1. BaPbTi2O6 (Pmm2): r2SCAN meta-GGA (remark: doubtful) reciprocal of the direction-averaged inverse hole effective mass 0.940 m0
2. SnGe4Te5 (Cm): r2SCAN meta-GGA reciprocal of the direction-averaged inverse hole effective mass 0.166 m0
3. ZrSn3S8, sheet, +2.4% biaxial strain in its plane: r2SCAN meta-GGA reciprocal of the direction-averaged inverse hole effective mass 0.426 m0, energy relative to the unstrained structure 12.19 meV per atom, mean normal membrane stress (tension positive) 2.030 N/m
4. Sc<sub>3</sub>C<sub>2</sub>Cl (P-3m1): rSCAN (remark: doubtful) reciprocal of the direction-averaged inverse hole effective mass 0.527 m0
5. Cd3Mg3S4Se2 (P3m1): DFT (PBE) reciprocal of the direction-averaged inverse hole effective mass 0.484 m0
6. HfSi<sub>5</sub>N<sub>8</sub> (I-4): GLLB-SC reciprocal of the direction-averaged inverse hole effective mass 2.207 m0
7. ordered Si<sub>0.5</sub>Ge<sub>0.5</sub> (P2<sub>1</sub>/m), biaxially strained by +2% in the (001) plane, cell otherwise fixed: DFT (PBE) reciprocal of the direction-averaged inverse hole effective mass 0.107 m0, energy relative to the unstrained structure 9.827 meV per atom, mean biaxial stress (tension positive) 3.473 GPa
8. BaSnO<sub>2</sub> (P4mm): TASK reciprocal of the direction-averaged inverse hole effective mass 1.042 m0